Formula & Space group & System & experiment & Theory & Remark & Result \\
\hline
tetragonal ordered BaZr0.75Ti0.25O3 & P4/mmm, No. 123 & - & - & PBE0 & - & calculated band-gap energy 4.1 eV \\
1T-HfSe2 & P-3m1 & +3% biaxial strain in the (0001) plane & HfSe2 (P-3m1): band gap 1.13 eV (n-type) & PBE+D3(BJ) & - & calculated band-gap energy 0.4 eV \\
tetragonal PbSnBa2O6 & P4/mmm, No. 123 & - & - & PW91 & doubtful: it includes the strain energy of another functional's geometry & heat of formation -1.9 eV atom⁻¹ \\
rhombohedral HfTi2BaO6 & R32, No. 155 & - & - & SevenNet-l3i5 (machine-learned potential) & without LO-TO splitting & top zone-centre optical mode 559 cm⁻¹ \\